- KZr₁₁N₁₂ (P-3m1, No. 164): DFT (r2SCAN) modulus of rigidity 124 GPa, Young's modulus E 311 GPa
- Nb6AlSb (Pm-3): DFT (PBEsol) atomic volume 17.5 Å³ per atom